First-principles data

With MACE-MPA-0 (machine-learned potential), we obtain for ZrCu4S4 (I-42m, No. 121) (+1.6% equibiaxial strain in (110), other strain components zero) an energy relative to the unstrained cell of 4.550 meV/atom and a mean in-plane stress, positive in tension of 2.319 GPa. Calculations on MgAg2Al2 (C2/m) (+2.4% biaxial strain in the (001) plane) with r2SCAN+SOC (remark: doubtful) yield an energy relative to the unstrained cell of 6.310 meV/atom. With r2SCAN, we obtain for Sb3AlNAs3 (Cm) (+3% biaxial strain in the (001) plane, other dimensions held) (remark: doubtful: it relaxed to a cell whose proportions differ from the given one's by over 8%) an energy relative to the unstrained cell of 9.543 meV/atom and a mean in-plane stress, positive in tension of 1.775 GPa. Calculations on GaIr2Mg (P4/mmm, No. 123) (under biaxial strain of +1.5% in the (100) plane) with PET-OMAD-S (machine-learned potential) yield an energy relative to the unstrained cell of 6.701 meV/atom and a mean in-plane stress, positive in tension of 4.960 GPa.